Calculated properties

Q: What does HSE06 give for hexagonal Pd2Si (remark: without LO-TO splitting)?
A: The top zone-centre optical mode is 356 cm-1.

Q: What does PET-OMat-S (machine-learned potential) give for tetragonal ZrIr2Zn [P4/mmm, #123] (+1.5% isotropic strain within the (110) plane) (remark: without LO-TO splitting)?
A: The top zone-centre optical mode is 206 cm-1.

Q: What does PET-MAD-S 1.6 (machine-learned potential) give for triclinic Li2ScTlS2Se2 [P1, #1] (-2.25% [010] uniaxial strain) (remark: without LO-TO splitting)?
A: The top zone-centre optical mode is 370 cm-1.

Q: What does HSE06 give for monoclinic ordered ZnS0.25Se0.25Te0.5 [Cm, #8] (+3% [010] uniaxial strain) (remark: without LO-TO splitting)?
A: The top zone-centre optical mode is 292 cm-1.